B-tantalum pentoxide in C2/c, Pdᵢ; DD-RSH-CAM (remark: a lower state may be missing; less sure for a partly filled d or f shell; this method missed its lab check); trap level Et − Ev (+/2+) 3.41 eV; trap depth Ec − Et (+/2+) 2.24 eV; trap level Et − Ev (0/+) 3.90 eV; trap depth Ec − Et (0/+) 1.75 eV
monoclinic hafnium oxide in P2₁/c, Se_{O}, 3-fold Hf-coordinated O site, mean distance 2.08 Å, total magnetic moment 1 μB for q = +3 and 0 μB for q = +2; DFT (r2SCAN) (remark: it has rearranged away from the named sites; one charge is never the lowest (negative U); this method missed its lab check); trap level Et − Ev (2+/3+) 0.57 eV; trap depth Ec − Et (2+/3+) 4.02 eV
4H-silicon carbide, nearest-neighbor Cl_{C}–Hᵢ pair, energetically preferred configuration in each charge state; hybrid DFT (HSE06) (remark: not checked against measurements); trap level Et − Ev (+/2+) 2.24 eV; d(ET − EV)/dp, +2/+1 level 7 meV/GPa; d(EC − ET)/dp, +2/+1 level -5 meV/GPa
indium nitride, S_{N}; DD-RSH-CAM + a hydrogenic model with r2SCAN's band mass (remark: an unsure finite-size correction; this method missed its lab check); trap level Et − Ev (0/+) 0.68 eV; trap depth Ec − Et (0/+) 0.00 eV
single Pt atom adsorbed on suspended single-layer black phosphorus; dielectric-dependent range-separated hybrid r2SCAN (remark: such values missed their lab check); trap level Et − Ev (-/0) 2.20 eV; trap depth Ec − Et (-/0) -0.05 eV; vacuum-referenced (0/-1) charge transition level -3.55 eV
diamond (carbon), As_{C}, total magnetic moment 0 μB for q = +1 and 1 μB for q = 0; DFT (r2SCAN) (remark: depends on the cell's size; this method missed its lab check); trap level Et − Ev (0/+) 4.32 eV; trap depth Ec − Et (0/+) 0.03 eV
an extra Ru atom in amorphous LaAlO3, mean over cells' lowest sites; DFT (r2SCAN) (remark: not checked against measurements; a learned potential made the glass); trap level Et − Ev (3+/4+) 0.87 eV; trap level Et − Ev (2+/3+) 1.52 eV; trap level Et − Ev (+/2+) 2.19 eV; trap level Et − Ev (0/+) 2.76 eV; trap level Et − Ev (-/0) 3.21 eV
N on O's site in amorphous Ga-Zn oxide (Ga:Zn = 1:2), at an O site originally bonded to Ga at 1.92 Å, Zn at 1.96 Å, Zn at 1.99 Å, Zn at 2.09 Å; DFT (r2SCAN) (remark: a learned potential made the glass; not checked against measurements, and a related check on crystals missed; one site in one model); trap level Et − Ev (-/+) 0.19 eV
β-Si3N4 in P63/m, As on N's site, on the 6h site with 3 Si neighbours at a mean 1.74 Å; r2SCAN with HSE06 band edges (remark: the host's gap may be too narrow); trap level Et − Ev (0/2+) 1.03 eV; trap depth Ec − Et (0/2+) 4.74 eV; trap level Et − Ev (2-/0) 5.01 eV; trap depth Ec − Et (2-/0) 0.76 eV
Ti interstitial inside the layer of free-standing monolayer 2H-MoS₂; r2SCAN+rVV10 with spin–orbit coupling (remark: the same atoms are lower as another defect; such values missed their lab check); trap level Et − Ev (0/+) 0.31 eV; trap depth Ec − Et (0/+) 1.42 eV; vacuum-referenced (+1/0) charge transition level -5.82 eV; trap level Et − Ev (-/0) 1.40 eV; trap depth Ec − Et (-/0) 0.33 eV; vacuum-referenced (0/-1) charge transition level -4.72 eV
vacancy of Sb beside a vacancy of Sb in free-standing monolayer antimonene (buckled honeycomb); r2SCAN+rVV10 (remark: such values missed their lab check); trap level Et − Ev (-/0) 1.42 eV; trap depth Ec − Et (-/0) 0.08 eV; vacuum-referenced (0/-1) charge transition level -3.65 eV
Al7BN8 in Cm, interstitial C, an ordered alloy; hybrid DFT (HSE06) (remark: a lower state may be missing; the host's gap may be too narrow; this method missed its lab check); trap level Et − Ev (2+/4+) 1.29 eV; trap depth Ec − Et (2+/4+) 3.77 eV; trap level Et − Ev (0/2+) 2.56 eV; trap depth Ec − Et (0/2+) 2.50 eV
zinc-blende GaAs in F-43m, Cr on Ga's site; DD-RSH-CAM (remark: spin-orbit coupling matters here, and is left out; may be too deep; less sure for a partly filled d or f shell; this method missed its lab check); trap level Et − Ev (-/0) 0.48 eV; trap depth Ec − Et (-/0) 1.09 eV; vs lab value: GaAs (F-43m): defect level above the valence band = 0.69 eV (for Cr, acceptor, extrapolated to 0 K, Hall effect and magnetoresistance), defect level below the conduction band = 0.81 eV (for Cr, acceptor, extrapolated to 0 K)
Mo on Si's site in free-standing monolayer MoSi2N4; r2SCAN+rVV10 with spin–orbit coupling (remark: such values missed their lab check); trap level Et − Ev (0/+) -0.05 eV; trap depth Ec − Et (0/+) 1.95 eV; vacuum-referenced (+1/0) charge transition level -5.53 eV; trap level Et − Ev (-/0) 1.98 eV; trap depth Ec − Et (-/0) -0.08 eV; vacuum-referenced (0/-1) charge transition level -3.49 eV
C_Se point defect in unsupported puckered 2D SnSe; r2SCAN+rVV10 with spin–orbit coupling (remark: depends on the cell's size; one charge is never the lowest in HSE06 (negative U); an unsure charge correction; such values missed their lab check); trap level Et − Ev (+/2+) -0.19 eV; trap depth Ec − Et (+/2+) 1.49 eV; vacuum-referenced (+2/+1) charge transition level -4.84 eV
La_W point defect in suspended monolayer 2H-WS₂; r2SCAN+rVV10 with spin–orbit coupling (remark: such values missed their lab check); trap level Et − Ev (0/+) -0.23 eV; trap depth Ec − Et (0/+) 1.94 eV; vacuum-referenced (+1/0) charge transition level -5.95 eV; trap level Et − Ev (-/0) 0.70 eV; trap depth Ec − Et (-/0) 1.01 eV; vacuum-referenced (0/-1) charge transition level -5.02 eV